Calculated properties

rhombohedral B13C2(01-12)/hexagonal Ru(10-10), fit 4 by r²SCAN+rVV10 => interface separation energy 4.64 J/m2, shortest film–substrate distance 1.91 Å, contact potential V_c 0.306 eV
trigonal SnSe2(0001)/tetragonal ZrSiO4(100) heterointerface by r²SCAN+rVV10 with HSE06 band edges => VBM of the film relative to the substrate 2.52 eV, CBM of the film relative to the substrate -2.70 eV
cubic YSe(100)/rhombohedral AgScO2(01-12) by r²SCAN+rVV10 with HSE06 band edges (remark: this method failed a lab check: a barrier's change between two metals on one substrate) => n-type SBH 0.603 eV, p-type SBH 2.92 eV
tetragonal In(001)/orthorhombic Ni2Si(001) by r²SCAN+rVV10 => interface separation energy 2.40 J/m2, shortest film–substrate distance 2.53 Å, contact potential V_c -0.652 eV
junction between Si1−xGex (x = 0.375) and Si1−xGex (x = 0.875) on Si(001) by HSE06+SOC => CBM of the second layer relative to the first layer 0.206 eV, VBM of the first layer relative to the second layer -0.528 eV, calculated bandgap of the first layer 0.856 eV, calculated bandgap of the second layer 0.534 eV
trigonal SrSb2O6(10-12)/monoclinic TaON(100) by r²SCAN+rVV10 => interface separation energy 1.31 J/m2, shortest film–substrate distance 1.99 Å, dipole-induced potential shift at the interface -0.482 eV
1L GaTe/HfSiS by r²SCAN+rVV10 with HSE06 band edges (remark: this method failed a lab check: a barrier's change between two contacts, against spectra) => n-type SBH 1.11 eV, p-type SBH 1.01 eV
tetragonal AgAlSe2(110)/cubic CaF2(111) by r²SCAN+rVV10 => interface separation energy 0.620 J/m2, shortest film–substrate distance 1.72 Å, dipole-induced potential shift at the interface 1.16 eV
cubic TiRu(110)/rhombohedral BiAlO3(11-20) by r²SCAN+rVV10 => shortest film–substrate distance 1.97 Å, dipole-induced potential shift at the interface -0.502 eV
Fm-3m Li2O(111) on R-3c Ga2O3(01-12), fit 2 by r²SCAN+rVV10 => interface separation energy 1.38 J/m2, shortest film–substrate distance 1.92 Å, dipole-induced potential shift at the interface -2.05 eV
interface between Al(111) and MgAl2O4(001) by r²SCAN+rVV10 (remark: this method failed a lab check: a work of adhesion's change between two substrates) => work of interfacial separation per unit area 0.510 J/m2, work of adhesion (limited to the metal's work of cohesion) 0.507 J/m2, equilibrium wetting angle θ_eq 121 °
hexagonal Ti2AlN(0001)/orthorhombic BaSiO3(001) by r²SCAN+rVV10 with HSE06 band edges (remark: this method failed a lab check: a barrier's change between two metals on one substrate) => n-type SBH 1.20 eV, p-type SBH 5.26 eV
tetragonal CaO2(001)/monoclinic Ag2ZnSiS4(010) by r²SCAN+rVV10 => interface separation energy 0.347 J/m2, shortest film–substrate distance 2.90 Å, dipole-induced potential shift at the interface -0.254 eV
orthorhombic OsP2(010)/tetragonal SnO2(100) heterointerface by r²SCAN+rVV10 with HSE06 band edges => VBM of the film relative to the substrate 2.07 eV, CBM of the film relative to the substrate 0.590 eV
hexagonal WC(10-10)/cubic Bi12GeO20(110) by r²SCAN+rVV10 => shortest film–substrate distance 2.61 Å, dipole-induced potential shift at the interface 0.347 eV
cubic MnSe(100)/hexagonal ZnO(11-20) by r²SCAN+rVV10 => interface separation energy 1.74 J/m2, shortest film–substrate distance 2.09 Å, dipole-induced potential shift at the interface 0.00149 eV